Simulation summary

formula & symmetry & system & functional & remark & W-Si bond length (most elongated bond of this type) under a tensile strain of 12.5% [Å] & W-Si bond length (most elongated bond of this type) under a tensile strain of 15% [Å] & W-Si bond length (most elongated bond of this type) under a tensile strain of 17.5% [Å] \\
\hline
WSi2 & I4/mmm & C11b structure, uniaxial tension along [101], all other stress components relaxed & DFT-r2SCAN & past the first instability in r2SCAN & 2.939 & 3.028 & 3.118 \\